{"compound": "tetragonal ordered In0.5Al0.5P", "space_group": "P-4m2", "system": "bromine atom occupying a phosphorus lattice site, in the growth that favours it most, with chemical potentials relative to the elements of -1.55 eV for Br and -0.76 eV for P", "method": "r²SCAN with HSE06 band edges", "remark": "not checked against measurements", "charge-state +2 formation energy (EF at the VB maximum) [eV]": -0.33, "charge-state 0 formation energy (EF at the VB maximum) [eV]": 2.76, "defect formation energy with EF halfway between the VBM and CBM [eV]": 1.94}
{"compound": "cubic ZnS", "system": "lithium interstitial defect, in the growth that favours it most, with chemical potentials relative to the elements of -1.28 eV for Li", "method": "r²SCAN with HSE06 band edges", "remark": "a lower state may be missing; not checked against measurements", "charge-state +1 formation energy (EF at the VB maximum) [eV]": -1.20, "defect formation energy with EF halfway between the VBM and CBM [eV]": 0.49}
{"compound": "tetragonal ordered Mg0.5Zn0.5Se", "space_group": "P-4m2", "system": "chlorine atom occupying a selenium lattice site, an ordered alloy, in the growth that favours it most, with chemical potentials relative to the elements of -2.7 eV for Cl and -1.66 eV for Se", "method": "r²SCAN+rVV10 with HSE06 band edges + a hydrogenic model with r²SCAN's band mass", "remark": "not checked against measurements", "charge-state 0 formation energy (EF at the VB maximum) [eV]": 1.89}